Computed values

AgCu3Hf2Sc2 (I4mm, tetragonal); DFT-PBEsol; E_f: -0.15 eV atom⁻¹
AlAsGaP (Cm, monoclinic); DFT-PBE (remark: doubtful: it includes the strain energy of another functional's geometry); E_f: -0.46 eV atom⁻¹
As3I3P3Sb, isolated sheet; PET-MAD-S 1.6 (machine-learned potential); E_f: -0.01 eV atom⁻¹
NbS3SeW (C2/m, monoclinic); vdW-DF-C09 (remark: doubtful: it includes the strain energy of another functional's geometry); E_f: -1.08 eV atom⁻¹
BaHfO2 (R3m, rhombohedral); DFT-PBE; E_f: -2.29 eV atom⁻¹
In2GaAlSb4 (Cm); PET-OMAD-S (machine-learned potential); E_f: -0.08 eV atom⁻¹
Hg2ZnTe3 (Imm2); PBE+D3; E_f: -0.21 eV atom⁻¹
CN2Nb2Ti (Imm2, orthorhombic); DFT-PBEsol; E_f: -1.26 eV atom⁻¹
CoNi2S2Sn2 (C2/m, monoclinic); DFT-PBEsol; E_f: -0.45 eV atom⁻¹
α-WB (I41/amd); PET-OMat-S (machine-learned potential); E_f: -0.35 eV atom⁻¹ [measured: formation enthalpy = -63 kJ/mol, or -0.326 eV/atom (α, tetragonal Bg α-MoB-type, 298 K)]
GeSe2 (I-42d); PET-OMat-S (machine-learned potential); E_f: -0.26 eV atom⁻¹ [measured: GeSe2 (phase not stated): formation enthalpy = -90 kJ/mol (298 K)]
Ge2RhVTe6 (R3), sheet, 1 layer; PBE+D3(BJ); E_f: -0.05 eV atom⁻¹
AlIn2O6Sc (R3, rhombohedral); MACE-MPA-0 (machine-learned potential); E_f: -2.52 eV atom⁻¹
C3N4Ti7 (R3m, rhombohedral); DFT-PBEsol; E_f: -1.52 eV atom⁻¹
HfN2Zr (C2/m, monoclinic); DFT-r2SCAN; E_f: -1.92 eV atom⁻¹
CdO6Zn5 (P3m1, trigonal); SevenNet-0 (machine-learned potential); E_f: -1.37 eV atom⁻¹